Simulation summary

## reactant adduct in the vapor-phase protolysis step In(CH₃)₃ + PH₃ → In(CH₃)₂(PH₂) + CH₄, spin singlet
ωB97X-D3(BJ) results
In-C distance (bond that the reaction breaks): 2.17 Å
In-C Mayer bond order (bond that the reaction breaks): 1.03
H-P distance (bond that the reaction breaks): 1.41 Å
H-P Mayer bond order (bond that the reaction breaks): 0.97
In-P distance (bond that the reaction forms): 2.79 Å
In-P Mayer bond order (bond that the reaction forms): 0.25

## gas-phase formation of InH₃ and BH₂CH₃ from InH₂(CH₃) and BH₃ via ligand exchange
ωB97X-D3(BJ) results
In-C distance (reacting bond in the first reactant): 2.14 Å
In-C Mayer bond order (reacting bond in the first reactant): 1.02
Hirshfeld charge on the In in the first reactant: 0.50 e
B-H distance (reacting bond in the second reactant): 1.20 Å
B-H Mayer bond order (reacting bond in the second reactant): 0.98
Hirshfeld charge on the B in the second reactant: 0.18 e

## protolysis reaction In(CH₃)₃(g) + (CH₃)₂NNH₂(g) → In(CH₃N(CH₃)NH)(CH₃)₂(g) + CH₄(g)
ωB97X-D3(BJ) results
In-C distance (reacting bond in the first reactant): 2.15 Å
In-C Mayer bond order (reacting bond in the first reactant): 1.03
Hirshfeld charge on the In in the first reactant: 0.60 e
H-N distance (reacting bond in the second reactant): 1.01 Å
H-N Mayer bond order (reacting bond in the second reactant): 0.99